| crystal | system | method | result |
|---|---|---|---|
| CuPt-ordered Ga2PAs | V_P^×, supercell size: 28 atoms | SCAN | total magnetic moment per cell 0.997 μB; maximum local spin moment 0.075 μB |
| fcc Ag (001) surface | d_slab = 14.2 Å | rev-vdW-DF2 | electronic DOS in a window of about ±0.2 eV centered on the Fermi energy 0.239 states/eV per atom |